Computed values

| Crystal | Space group | System | Functional | Remark | Result |
|---|---|---|---|---|---|
| monoclinic Al3CuPN5 | P21 | - | r2SCAN | - | average volume per atom 10.1 Å³ per atom |
| orthorhombic MnInO4B | Pnma | - | r2SCAN+U | - | average volume per atom 11.3 Å³ per atom |
| tetragonal Al7Re8Si9 | P4mm | - | r2SCAN | - | enthalpy of formation -0.48 eV/atom |
| monoclinic La5NSe4 | C2/m | - | r2SCAN | - | mass density 6.43 g/cc; energy above the convex hull of competing phases 42 meV atom⁻¹; crystal binding energy relative to isolated atoms 5.53 eV/atom; D(EF) 0.45 per eV per atom |
| B7C4N7 | Cc | (010) surface | r2SCAN | - | specific surface energy 3.76 J m-2 |
| cubic Ru15Ti16Te(210) | Fm-3m | - | r2SCAN | - | specific surface energy 2.57 J m-2 |
| CuBe2GaTe4 | I-4 | - | r2SCAN | - | net spin moment 0.00 μB/atom |
| orthorhombic Ga5Pd3La2(101) | Ibam | - | the study of adsorption in HSE06+D4 (starting from r2SCAN's structures) | - | adsorption energy of hydrogen from HSE06 with the D4 dispersion correction -0.42 eV; E_ads of CO (HSE06+D4) -1.20 eV; E_ads(H) − E_ads(CO) (HSE06+D4) 0.77 eV |
| Co2ReO4(OH)3 | P-3 | - | r2SCAN+U+rVV10 | the magnetic order is undecided | net spin moment 0.46 μB/atom |
| hexagonal NiWP2 | P63/mmc | - | r2SCAN | - | average volume per atom 13.4 Å³ per atom |
| orthorhombic SnRbGeSiP3 | Cmc21 | - | r2SCAN+rVV10 | - | enthalpy of formation -0.33 eV/atom |
| monoclinic Sn12Cd7Mg5As24 | C2 | - | r2SCANh | - | enthalpy of formation -0.30 eV/atom |